SiO$_{2}$ on (111) silicon, Si atom (bonded to 4 Si at 2.31 to 2.54 Å; 2.5 Å from the defect's centre; 1.6 Å into the Si from the interface) at interstitial H (charge -1; 0.6 Å into the amorphous SiO2 from the interface) in a stack by HSE06 ΔSCF (remark: atoms' shifts narrowly missed their lab check; one small model of the interface; the frozen core made Si's shifts 12% too large in test molecules) => ΔBE(Si 2p) vs. the interior mean of defect-free Si -1.33 eV
film of SiO$_{2}$ on (110) Si$_{0.75}$Ge$_{0.25}$ fully strained to Si, Si atom (bonded to 4 O at 1.57 to 1.81 Å; 0.0 Å from the defect's centre; 4.0 Å into the amorphous SiO2 from the interface) at a Si dangling bond (backed by three O) (charge +1; 4.0 Å into the amorphous SiO2 from the interface) in a stack by HSE06 ΔSCF (remark: atoms' shifts narrowly missed their lab check; one small model of the interface; atoms move off their sites; the frozen core made Si's shifts 12% too large in test molecules; includes this model's interface dipole) => Si 2p core-level shift relative to the mean binding energy inside defect-free Si$_{0.75}$Ge$_{0.25}$ 5.21 eV
c-silicon, F at an interstitial site complexed with a lattice vacancy ($\mathrm{F_{i}}$–$\mathrm{v_{Si}}$), charge +1, atom: Si with 1 F at 1.66 Å and 3 Si at 2.33 to 2.36 Å, 1.7 Å from the defect by PBEsol ΔSCF on r2SCAN geometries (remark: such values missed their lab check; one k-point can split like atoms by about 0.3 eV; the frozen core may make Si's shifts 10 to 20% too large) => ΔBE(Si 2p) vs. defect-free bulk 1.11 eV
SiO2 on the polar faces of 4H-SiC, Si atom (bonded to 4 C at 1.88 to 1.97 Å; bonded to the added C; 0.7 Å into the 4H-SiC from the interface at the Si face (0001) of 4H-SiC) at interstitial C (charge 0; 1.0 Å into the amorphous SiO2 from the interface at the Si face (0001) of 4H-SiC) in a stack by HSE06 ΔSCF (remark: atoms' shifts narrowly missed their lab check; one small model of the interface; a bond of the stack has broken; the frozen core made Si's shifts 12% too large in test molecules) => Si 2p CLS vs. the mean BE inside defect-free 4H-SiC 0.19 eV
4H-silicon carbide, Si self-interstitial ($\mathrm{Si_{i}}$), 4H polytype, charge 0, on the Si site with 4 C at 1.89 to 1.90 Å, atom: Si with 4 C at 1.88 to 1.95 Å and 1 Si at 2.40 Å, bonded to the defect's own Si by PBEsol ΔSCF on r2SCAN geometries (remark: such values missed their lab check; the frozen core may make Si's shifts 10 to 20% too large) => Si 2p core-level shift relative to the same site in the perfect crystal 0.09 eV, ΔE$_{B}$(Si 2p) relative to the perfect-crystal Si site average 0.07 eV
Si4O5N2 on Si(001), Si atom (bonded to 4 Si at 2.35 to 2.44 Å; 3.8 Å from the defect's centre; 3.2 Å into the Si from the interface) at a Si vacancy (charge 0; 0.6 Å into the Si from the interface) in a stack by HSE06 ΔSCF (remark: atoms' shifts narrowly missed their lab check; one small model of the interface; atoms move off their sites; the frozen core made Si's shifts 12% too large in test molecules) => Si 2p BE shift vs. the same atom without the defect -0.03 eV
sinoite (disilicon dinitride oxide), F atom occupying an O lattice site complexed with a B atom occupying a Si lattice site (FO–BSi), charge 0, atom: Si with 1 F at 1.61 Å and 3 N at 1.70 to 1.71 Å, 1.6 Å from the defect by HSE06 ΔSCF on r2SCAN geometries (remark: such values missed their lab check; the frozen core may make Si's shifts 10 to 20% too large) => ΔBE(Si 2p) vs. defect-free bulk 0.27 eV
HfO$_{2}$ on SiO$_{2}$/Si(001), Si atom (bonded to 1 O at 1.66 Å and 3 Si at 2.33 to 2.43 Å; 5.1 Å from the defect's centre; 0.5 Å into the Si from the Si/SiO2 interface at the channel's upper face) at interstitial H (charge +1; 0.9 Å into the Si from the Si/SiO2 interface at the channel's upper face) in a stack by r2SCAN ΔSCF on HSE06 geometries (remark: atoms' shifts narrowly missed their lab check; one small model of the interface; the frozen core made Si's shifts 12% too large in test molecules) => ΔBE(Si 2p) vs. the interior mean of defect-free Si 1.40 eV
alpha-quartz silica (#154), H at an interstitial site complexed with a S atom occupying an O lattice site ($\mathrm{H_{i}}$–$\mathrm{S_{O}}$), charge +1, atom: Si with 3 O at 1.59 to 1.60 Å and 1 S at 2.19 Å, 2.2 Å from the defect by PBEsol ΔSCF on r2SCAN geometries (remark: such values missed their lab check; the frozen core may make Si's shifts 10 to 20% too large) => ΔBE(Si 2p) vs. defect-free bulk 1.09 eV